Simulation summary

At the r2SCAN and r2SCAN+rVV10 level, P2TeS6 in R3 (remark: signs depend on the cell's orientation) shows a linear electrooptic coefficient r33 (electronic only) of -3.23 pm/V, a linear electrooptic coefficient r22 (electronic only) of 2.00 pm/V, a linear electrooptic coefficient r41 (electronic only) of 0.00 pm/V, a linear electrooptic coefficient r51 (electronic only) of -0.06 pm/V, a linear electrooptic coefficient r11 (electronic only) of -0.12 pm/V and a linear electrooptic coefficient r13 (electronic only) of -0.04 pm/V. At the r²SCAN level, strontium hafnium tungsten oxide (SrHfWO6) in P-31c, no. 163 (300 K) shows a frequency ω at which the normalized cumulative κL of 100 nm grains reaches 50% of 59 1/cm and a frequency ω at which the normalized cumulative κL of 100 nm grains reaches 90% of 184 1/cm. According to r2SCAN+rVV10, zinc indium gallium telluride (ZnInGaTe4) in I-4, no. 82 has a mean force-constant self-term for Zn of 78 N/m, a mean force-constant self-term for In of 119 N/m, a mean force-constant self-term for Ga of 124 N/m and a mean force-constant self-term for Te of 107 N/m. At the r²SCAN level, ScGe2 in Cmcm shows a mean force-constant self-term for Sc of 121 N/m and a mean force-constant self-term for Ge of 100 N/m. According to HSE06 + SOC, barium aluminum telluride (Ba2AlTe4) in P21/m, no. 11 has a σ/τ at zero doping and T = 300 K of 200 ×10¹⁸ per Ω m s, a σ/τ at zero doping and T = 600 K of 200 ×10¹⁸ per Ω m s and a σ/τ at zero doping and T = 900 K of 200 ×10¹⁸ per Ω m s. According to r2SCAN+rVV10, CuGaGeTe4 in I-4, no. 82 (300 K) has a cubic force at classical thermal amplitudes (% of harmonic) of 19, a four-phonon share of heat-carrying phonon scattering in per cent of 8 and a 100 × κC/(κP + κC) of 1. According to r2SCAN+rVV10 and r2SCAN, C4H4CuN3O3 in Pnma, no. 62 has an electron Fröhlich parameter αe of 2.67, an electron polaron binding energy of 70 meV, a m*_pol (electron) of 3.0 m0, a Fröhlich α (holes) of 5.44, a polaronic binding energy of a hole of 153 meV and a mean polar LO phonon energy of 25 meV. According to HSE06 + SOC, p-type transport in calcium magnesium arsenide (Ca2MgAs2) in Cmc21, no. 36 has a Seebeck coefficient at 600 K and a carrier concentration of 1e+18 cm⁻³ of 586 uV/K, a Seebeck coefficient at 600 K and a carrier concentration of 1e+19 cm⁻³ of 390 uV/K, a Seebeck coefficient at 600 K and a carrier concentration of 1e+20 cm⁻³ of 208 uV/K and a Seebeck coefficient at 600 K and a carrier concentration of 1e+21 cm⁻³ of 84 uV/K.